First-principles data

At the r²SCAN+rVV10 level, polar orthorhombic (Pca21) Hf0.5Zr0.5O2 with Sc on 9.38% of the cation sites and V on 9.38% of the cation sites (stress-free, one quasi-random Hf13Zr13Sc3V3O64 cell) shows a Born effective charge Z* of Sc (average) of 4.08 e, a Born effective charge Z* of Hf (average) of 5.31 e, a Born effective charge Z* of Zr (average) of 5.38 e, a Born effective charge Z* of V (average) of 5.59 e and a Born effective charge Z* of O (average) of -2.62 e.